Calculated properties

- rhombohedral Li2SbNbO6 in R-3, ε_[11-20] = -2%, uniaxial: PBEsol (remark: doubtful) hole mass (harmonic mean over directions) 2.095 m_e
- monoclinic ordered InAs0.25Sb0.75 in Cm: PBEsol formation energy -0.09 eV/atom
- tetragonal ordered W0.75Mo0.25O3 in P4, +1.5% biaxial strain parallel to (001): MACE-MPA-0 (machine-learned potential) volume 14.7 Å³/atom
- hexagonal HfMoN2 in P-6m2: PBEsol density of states within about 0.2 eV of the Fermi level 0.615 states/eV per atom, mean Fermi velocity 2.834 10⁵ m/s
- hexagonal Fe6AgP4 in P-6m2: PBE formation energy -0.39 eV/atom
- cubic LaAl6 in Pm-3m: r²SCAN formation energy 0.49 eV/atom
- K2LiVS4 in Fddd, +1% biaxial strain in the (001) plane: PBEsol longest distance from V to its first shell of neighbours 2.149 Å, strain normal to the (001) plane -0.657 %
- trigonal MoReP2 in P-3m1: LDA density of states within about 0.2 eV of the Fermi level 0.444 states/eV per atom